First-principles data

rhombohedral Sc3Mg8 (R-3m)
functional: r2SCAN
elastic constant (C11): 103 GPa
elastic constant (C12): 22.9 GPa
elastic constant (C13): 12.5 GPa
elastic constant (C33): 111 GPa
elastic constant (C44): 26.9 GPa
elastic constant (C14): -18.2 GPa